Simulation summary

AlMoF6 in Fm-3m / hybrid DFT (HSE06) / high-frequency dielectric constant: 2.04 / refr. index: 1.43 / birefringence: 0.000 / normal-incidence reflectance below the band gap: 0.031 / electronic contribution to the polarizability: 7.06 Å³ per formula unit
La2W2O9 in P-1, at 600 K / DFT (r2SCAN) / frequency below which phonons contribute 50% of κL in 100 nm grains: 58 cm⁻¹ / frequency below which phonons contribute 90% of κL in 100 nm grains: 427 cm⁻¹
Ca2MnNbO6 in P2_1/c / r2SCAN+U and HSE06 / strongest IR peak position: 566 cm⁻¹ / integrated intensity of the strongest infrared absorption band: 1942 km/mol / IR intensity summed over all modes: 13626 km/mol / highest polar LO phonon frequency: 805 cm⁻¹
TlTmSe2 in R-3m / r2SCAN and r2SCAN+rVV10 / highest polar LO phonon frequency: 202 cm⁻¹